Within SOGGA11, Zr4Fe3RuCo16 in P-43m (remark: doubtful: it includes the strain energy of another functional's geometry) is found to have an E_form of -0.18 eV atom⁻¹.
Within SOGGA, a neutral Al antisite on the Sn site (site 3 of 4) in hexagonal ZrMn6AlSn5 in #187 (39-site supercell, all Δμ = 0 relative to the elemental phases) (remark: doubtful: it includes the strain energy of another functional's geometry) is found to have an E_form of 0.08 eV.
Within LDA, Pd substituting for Ag (site 1 of 2) in triclinic Ag4Al5 in #2 (on 1 of 16 sublattice sites) (remark: doubtful: it includes the strain energy of another functional's geometry) is found to have a substitutional energy of -1.38 eV.
Within PBEsol, the (101) surface of Mg4NiCu in P4/mcc (4.0 Å film) is found to have a surface formation energy of 1.07 J/m2.